First-principles data

H impurity at the Sigma 3 (111) symmetric tilt boundary about [1-10] in bcc W, 1 solute atom per 0.70 nm²; PBEsol (remark: the same calculation in r2SCAN missed its lab check); minimum segregation energy over all sites, relative to an interstitial site in bulk W (negative if bound) -1.21 eV